Computed values

| Compound | System | Functional | Remark | Result |
|---|---|---|---|---|
| amorphous 1:4:1 indium-gallium-zinc oxide | Ga atom (bonded to 4 O; 3.80 Å from the defect) at interstitial H (charge -1; as H on metal; nearest metals In at 1.7 Å, Ga at 2.6 Å, In at 2.7 Å, Ga at 2.8 Å and Zn at 2.8 Å) | HSE06 on r2SCAN geometries | such values missed their lab check; a learned potential made the glass; usually not the lowest form at this charge | NQCC C_Q for Ga-71 -13.1 MHz |
| amorphous Ga-Zn oxide (Ga:Zn = 5:1) | Ga atom (bonded to 4 O; 3.72 Å from the defect) at interstitial H (charge +1; as a hydroxyl; nearest metals Ga at 2.4 Å, Ga at 2.5 Å, Ga at 2.5 Å, Zn at 3.0 Å and Ga at 3.1 Å) | r2SCAN | such values missed their lab check; a learned potential made the glass | NQCC C_Q for Ga-71 -11.7 MHz; asymmetry parameter of the nuclear quadrupole interaction 0.32 |
| amorphous InGaZnO4 quenched at 3 K/ps | Ga atom (bonded to 4 O; 3.83 Å from the defect) at an O vacancy with one H 3.4 Å away (charge -1; as H on metal; the missing O was bonded to 2 Ga and 2 Zn; the metals nearest to the vacant site are Zn at 1.3 Å, Zn at 1.6 Å, Ga at 2.3 Å, In at 2.8 Å and Ga at 3.2 Å) | LAK on r2SCAN geometries | such values missed their lab check; a learned potential made the glass; it may ionize in a larger cell; metals trap two of the electrons, and in HSE06 such forms are almost never as stable as charge +1; the sign means little, as η is near 1 | NQCC C_Q for Ga-71 18.0 MHz |
| amorphous indium gallium oxide with an atomic In:Ga ratio of 1:5 | Ga atom (bonded to 4 O; 3.81 Å from the defect) at interstitial H (charge -1; as a hydroxyl; nearest metals Ga at 2.5 Å, In at 2.7 Å, Ga at 2.7 Å, Ga at 2.9 Å and Ga at 2.9 Å) | LAK on r2SCAN geometries | such values missed their lab check; a learned potential made the glass; metals trap two of the electrons, and in HSE06 such forms are almost never as stable as charge +1 | NQCC C_Q for Ga-71 13.4 MHz |